Calculated properties

clean GaAs(001)-β2(2×4), reaction AsH2C(CH3)3(g) → AsHC(CH3)3* + H* (dissociative adsorption; AsHC(CH3)3 goes to the Ga atom and H to the As atom) at a threefold atom at the trench's edge and the dimer atom that it bears (bare Ga and bare As), 2.55 nm² cell by transition-state theory on ωB97M-V//r2SCAN+rVV10 (remark: r2SCAN+rVV10 missed its lab check on barriers) → log10 k_ads→TS (k in s⁻¹) at 400 °C 2.6, log10 k_ads→TS (k in s⁻¹) at 550 °C 4.5, log10 k_ads→TS (k in s⁻¹) at 700 °C 5.8
a-SiO2 surface at a coverage of 4.1 OH/nm², band of the rock of CH2 bonded to C and N (mixed with the rock of CH3 bonded to C; 2 modes per cell) at the reacting site after the step O-H* + O-Hf(NEtMe)3* → (O)2Hf(NEtMe)2* + HNEtMe (earlier: Hf(NEtMe)4 binds at O-H and loses NEtMe as HNEtMe), 1.5 nm² cell by DFT-PBEsol (remark: not checked against measurements; one small patch, and a learned potential made the glass; the product may have lower forms; rough, from few k-points) → in-plane infrared intensity Ix + Iy per cell 9.5 km/mol
Gd-Ta co-doped Pbcn Hf0.5Zr0.5O2 (6.25 cat.% Gd, 6.25 cat.% Ta), stress-free, one quasi-random Hf14Zr14Gd2Ta2O64 cell by DFT-PBEsol (remark: not checked against measurements) → min(apc, bpc, cpc) 4.969 Å, pseudocubic lattice parameter bpc, with apc ≤ bpc ≤ cpc 5.201 Å, longest pseudocubic lattice constant 5.696 Å
SiCl2F adsorbate on the Si termination of HfSi(210) (axis convention b < c < a) by r2SCAN+rVV10//rev-vdW-DF2 (remark: the same calculation in rev-vdW-DF2 missed its lab check) → formation energy ΔEf with respect to gaseous HF, SiH4, HCl and H2 -4.71 eV